Crystal  Space group  Method  Wavenumber of the lowest-lying optical phonon at the Brillouin zone centre (negative if imaginary) [cm-1]
ordered Mg0.4Cd0.6S0.2Se0.8  Imm2, no. 44  PET-MAD-S 1.6+D3(BJ) (machine-learned potential)  35.20